Simulation summary

Compound, Space group, Case, Functional, Remark, Result, observed
Y2Se3, "C2/m, no. 12", under biaxial strain of -1.5% in the (001) plane, HSE06 hybrid DFT, -, "theoretical smallest direct gap 2.561 eV; energy relative to the unstrained cell 3.792 meV/atom; mean in-plane stress, positive in tension -1.434 GPa", -
ZnSnO3, "R3c, no. 161", at the lattice parameters of CdSnO3, HSE06 hybrid DFT, -, theoretical smallest direct gap 2.370 eV, unstrained ZnSnO3 (R3c): band gap = 3.4 eV
ordered Ga0.75Al0.25Sb, "Amm2, no. 38", -1.2% uniaxial deformation along [001], r2SCAN meta-GGA, -, theoretical smallest direct gap 0.524 eV, -
MgTl2SiSe4, "I-42m, no. 121", under biaxial strain of +2% in the (001) plane, CAM-B3LYP, -, theoretical smallest direct gap 3.627 eV, -
BeCdSe2, Pmn21, -, GW (G0W0 from PBE), -, theoretical smallest direct gap 2.483 eV, -
Na2CdGeSe4, "I-42m, no. 121", -, optB88-vdW, -, theoretical smallest direct gap 1.133 eV, -
Y3Ag4InO8, "R-3m, no. 166", -, r2SCAN meta-GGA, -, theoretical smallest direct gap 2.311 eV, -
ordered ZnS0.25Se0.25Te0.5, "Cm, no. 8", -1.5% uniaxial deformation along [010], r2SCAN meta-GGA, -, theoretical smallest direct gap 0.828 eV, -
Cs2K2ZnP2, "R-3m, no. 166", -, DD-r²SCANH, -, theoretical smallest direct gap 2.504 eV, -
Li6AsP, P-6m2, -, WC, -, theoretical smallest direct gap 2.003 eV, -
Al5P3BiSb, R3m, -, r2SCAN meta-GGA, doubtful: the gap is so narrow that the bands may be crossed or inverted, theoretical smallest direct gap 0.341 eV, -
InAl2GaBAs5, "Cm, no. 8", under biaxial strain of +3% in the (001) plane, TASK, -, theoretical smallest direct gap 1.225 eV, -
ordered In0.6Ga0.2Al0.2P, "Cm, no. 8", 4 GPa, Hartree-Fock, -, theoretical smallest direct gap 8.051 eV, -
PtClBr3, Cc, -, B1WC, -, theoretical smallest direct gap 2.171 eV, -
Fr2LuAgBr6, "Fm-3m, no. 225", -1.5% uniaxial deformation along [110], HSE06 hybrid DFT, -, theoretical smallest direct gap 4.628 eV, -
NiO2, "P6_3mc, no. 186", under biaxial strain of -1.5% in the (0001) plane, Hartree-Fock, -, theoretical smallest direct gap 11.95 eV, -